First-principles data

Task: estimate the PBEsol result for Mo7Co6 [R-3m, No. 166] (+1.5% axial strain in the [1-100] direction).
Answer: D(E) averaged from about 0.4 eV below to about 0.4 eV above EF 1.048 states/eV per atom, energy difference ΔE with respect to the unstrained lattice 2.773 meV atom⁻¹ and axial stress under uniaxial loading (tensile positive) 4.697 GPa

Q: What does SevenNet-0 (machine-learned potential) give for Fe7Ni9 [I4/mmm, No. 139] (remark: not the ground state; doubtful: it relaxed to a cell whose proportions differ from the given one's by over 8%; without LO-TO splitting)?
A: The ω_max(Γ) is 282 cm^-1.

Task: estimate the PET-OMat-S (machine-learned potential) result for Cu3AsTe4 [I-42m, No. 121] (shear strain of +4.5% between the [110] and [001] directions).
Answer: energy difference ΔE with respect to the unstrained lattice 3.494 meV atom⁻¹ and shear stress component 0.896 GPa

Q: What does HSE06 give for In3B2SbAs4 [Imm2, No. 44]?
A: The D(E) averaged from about 0.2 eV below to about 0.2 eV above EF is 0.065 states/eV per atom.

Task: estimate the HSE06 result for NaCd2InS4 [Cm, No. 8] (constrained to the AgCd2InS4 lattice).
Answer: calculated direct gap Eg,dir 2.383 eV and median energy of optical transitions 7.102 eV

Task: estimate the MACE-MPA-0 (machine-learned potential) result for RuFeCoGa [F-43m, No. 216].
Answer: mean atomic volume 13 Å^3/atom

Task: estimate the r2SCANh result for C18H14O2Se2 [P-1, No. 2] (constrained to the C18H14O2S2 lattice).
Answer: calculated direct gap Eg,dir 1.732 eV

Q: What does PBEsol+DMFT give for CaCrRh2 [P4/mmm, No. 123] (P = 6 GPa)?
A: The largest screened d-shell local moment in the paramagnetic phase is 2.218 Bohr magnetons and the highest instantaneous on-site magnetic moment of the d electrons is 2.854 Bohr magnetons.

Q: What does PET-MAD-S 1.6 (machine-learned potential) give for Ag2CuAlS4 [I-4, No. 82] (remark: without LO-TO splitting)?
A: The ω_max(Γ) is 427 cm^-1.

Q: What does PBEsol give for Zn5SeTe4 [I-4m2] (remark: without LO-TO splitting)?
A: The ω_max(Γ) is 210 cm^-1.

Task: estimate the PBEsol result for ordered HfPtS1.5Se2.5 [P3m1, No. 156].
Answer: calculated band gap 0.3 eV

Q: What does TM give for SO2 [Aea2] (at 1 GPa)?
A: The me* is 2.52 m0.

Q: What does HSE06+BSE give for MgSnP2O8 [C2/m] (+1% biaxial strain in the (010) plane, other dimensions held)?
A: The EB of the lowest-lying direct exciton is 0.724 eV and the n at 589 nm including e–h interaction is 1.786.

Q: What does HSE06 give for LiN3 [R-3m] (+2.25% shear strain between [0001] and [1-100])?
A: The calculated direct gap Eg,dir is 5.408 eV.

Q: What does r²SCAN give for Au9InSn2 [P-6m2]?
A: The unit-cell parameter a is 3.594 angstrom, the mass density is 14.13 g/cm3, the mean nearest-neighbor separation is 2.781 angstrom, the shortest center-to-vertex distance in the Sn coordination polyhedron is 2.802 angstrom and the maximum first-shell bond length around tin is 2.805 angstrom.

Task: estimate the HSE06 result for CsY5S8 [C2/m] (-3.6% biaxial strain in the (001) plane, other dimensions held).
Answer: calculated band gap 2.9 eV